First-principles data

compound, symmetry, case, theory, remark, result
triclinic Zn2SnSiAs3P, "P1, No. 1", -, DFT-PBEsol, -, highest zone-center phonon frequency of the computed cell 430.6 cm⁻¹; alloy formation enthalpy from the I-4 parent compounds Zn2SnSiAs4 and Zn2SnSiP4 2.581 meV atom⁻¹
orthorhombic MgLaAuZn, "Imm2, No. 44", -, PET-OMat-S (machine-learned potential), -, highest zone-center phonon frequency of the computed cell 172.3 cm⁻¹
InFeF6, P-1, -0.5% uniaxial strain along [11-20], SevenNet-l3i5 (machine-learned potential), -, highest zone-center phonon frequency of the computed cell 610.4 cm⁻¹; total energy per atom referenced to zero strain 0.032 meV atom⁻¹; stress along the uniaxial loading direction (positive for tension) -0.136 GPa
rhombohedral La3Au3SbP2H3, "R3, No. 146", -, DFT-PBEsol, -, highest zone-center phonon frequency of the computed cell 1192 cm⁻¹
tetragonal gallium phosphide, "P42/mnm, No. 136", -, PBEsol0+SOC, -, highest zone-center phonon frequency of the computed cell 413.2 cm⁻¹
monoclinic arsenic dioxide, "P21, No. 4", -, rVV10, -, highest zone-center phonon frequency of the computed cell 752.2 cm⁻¹
rhombohedral KLi3AgNBr2, "R3m, No. 160", -, PET-OMat-S (machine-learned potential), -, highest zone-center phonon frequency of the computed cell 640.0 cm⁻¹
LaYLuF3Br6, Cm, -, r²SCAN+D3(BJ)-ATM, -, highest zone-center phonon frequency of the computed cell 499.2 cm⁻¹; alloy formation enthalpy from the C2/m parent compounds YLu2F3Br6 and La2YF3Br6 1.318 meV atom⁻¹
orthorhombic Li3RhO4, "Cmmm, No. 65", "(010) biaxial strain, ε = +1%", DFT-HSE06, -, highest zone-center phonon frequency of the computed cell 720.2 cm⁻¹; maximum spin magnetic moment on a single atom 0.988 μB; total energy per atom referenced to zero strain 0.890 meV atom⁻¹; average in-plane stress (σxx + σyy)/2 (tensile > 0) 1.611 GPa
triclinic NaLi3Sn2O6, "P1, No. 1", -, DFT-r2SCAN, -, highest zone-center phonon frequency of the computed cell 694.2 cm⁻¹
monoclinic ZrSn3O8, "Cm, No. 8", -, DFT-r2SCAN, -, highest zone-center phonon frequency of the computed cell 873.4 cm⁻¹; alloy formation enthalpy from the C2/m parent compounds SnO2 and ZrO2 -1.942 meV atom⁻¹
BaSrO2, Pmma, -, DFT-PBEsol, -, highest zone-center phonon frequency of the computed cell 463.9 cm⁻¹
tetragonal LiCuIn2Te4, "I-4, No. 82", -, PET-OMat-S (machine-learned potential), -, highest zone-center phonon frequency of the computed cell 323.1 cm⁻¹; alloy formation enthalpy from the I-42d parent compounds CuInTe2 and LiInTe2 4.495 meV atom⁻¹
rhombohedral Sr2TlInCl6, "R3, No. 146", -, DFT-r2SCAN, -, highest zone-center phonon frequency of the computed cell 233.1 cm⁻¹
orthorhombic Mg2Ga2PN, "Imma, No. 74", -, PET-OMAD-S (machine-learned potential), -, highest zone-center phonon frequency of the computed cell 682.6 cm⁻¹
triclinic Au4S4IBr3, "P1, No. 1", -, r²SCAN+D3(BJ), -, highest zone-center phonon frequency of the computed cell 425.1 cm⁻¹; alloy formation enthalpy from the P-1 parent compounds AuSBr and AuSI 0.679 meV atom⁻¹
orthorhombic BSeCl, "Amm2, No. 38", -, rVV10, -, highest zone-center phonon frequency of the computed cell 978.6 cm⁻¹
monoclinic CdHgZn2Te2Se2, "Cm, No. 8", -, DFT-HSE06, -, highest zone-center phonon frequency of the computed cell 202.9 cm⁻¹; alloy formation enthalpy from the Cm parent compounds CdHgZn2Te4 and CdHgZn2Se4 13.96 meV atom⁻¹
CsKLi2Cl4, Cmmm, -, DFT-PBEsol, -, highest zone-center phonon frequency of the computed cell 218.2 cm⁻¹
Co2Ni4Pt3, C2/m, -, DFT-r2SCAN, doubtful: the result may have an error that comes from the set-up or the analysis, highest zone-center phonon frequency of the computed cell 281.8 cm⁻¹
triclinic ordered Si0.75Ge0.25O2, "P1, No. 1", -, PET-OMat-S (machine-learned potential), -, highest zone-center phonon frequency of the computed cell 1142 cm⁻¹; alloy formation enthalpy from the Ama2 parent compounds GeO2 and SiO2 7.808 meV atom⁻¹
Ge3N4, P31c, -, DFT-PBEsol, -, highest zone-center phonon frequency of the computed cell 875.7 cm⁻¹
CuAlCl4, I-4, -, Hartree-Fock, -, highest zone-center phonon frequency of the computed cell 511.3 cm⁻¹
Sc2SbS, C2/m, -, PET-MAD-S 1.6 (machine-learned potential), -, highest zone-center phonon frequency of the computed cell 279.5 cm⁻¹
monoclinic MgBiAsO4, "Cm, No. 8", -, MACE-MPA-0 (machine-learned potential), -, highest zone-center phonon frequency of the computed cell 649.5 cm⁻¹
BeZnSe2, I-42d, -, DFT-HSE06, -, highest zone-center phonon frequency of the computed cell 520.4 cm⁻¹
rhombohedral Tl3VSeS3, "R3m, No. 160", -, vdW-DF2, -, highest zone-center phonon frequency of the computed cell 432.6 cm⁻¹; alloy formation enthalpy from the I-43m parent compounds Tl3VS4 and Tl3VSe4 -2.235 meV atom⁻¹
rhombohedral VFeO3, "R3c, No. 161", -, PET-OMat-S (machine-learned potential), doubtful: the result may have an error that comes from the set-up or the analysis, highest zone-center phonon frequency of the computed cell 670.9 cm⁻¹
tetragonal RuCoNiAl3, "P4mm, No. 99", -, SevenNet-0 (machine-learned potential), -, highest zone-center phonon frequency of the computed cell 355.6 cm⁻¹
tetragonal AgAlSnS4, "I-4, No. 82", -, DFT-PBEsol, -, highest zone-center phonon frequency of the computed cell 439.9 cm⁻¹
Zr3SeS, Cmcm, -, r²SCAN+D3(BJ), -, highest zone-center phonon frequency of the computed cell 293.8 cm⁻¹; alloy formation enthalpy from the I4/mmm parent compounds Zr3Se2 and Zr3S2 16.41 meV atom⁻¹
Sn3SSeTe, Cm, -, DFT-PBEsol, -, highest zone-center phonon frequency of the computed cell 190.4 cm⁻¹